First-principles data

crystal & symmetry & case & theory & remark & result \\
\hline
Sc2MnPt9 & P4/mmm & neutral Mn-on-Sc antisite, 24-atom cell, from the pure elements & PBEsol & - & formation energy 3.11 eV \\
β-RbCrCl₃ & - & - & HSE06 & not the ground state; doubtful: the cells may differ in a second way, such as a distortion that only some of them made, so their differences needn't come from the stated change & calculated E_gap 3.02 eV \\
Al₈N₇P & Cm, no. 8 & neutral N vacancy (site 6 of 7), simulation box of 32 atoms & LDA & doubtful: the moment doesn't fit the electron count, so bands are partly filled on this k-mesh & total spin moment m_s of the cell 0.740 Bohr magnetons; largest single-site spin moment (m_max) 0.305 Bohr magnetons \\
Mn2AlSi & P4/mmm & - & PBEsol & - & polycrystalline longitudinal sound velocity 7.127 km/s; speed of sound (shear waves, polycrystal) 3.639 km/s; elastic-constant Debye temperature T_D 537.4 K \\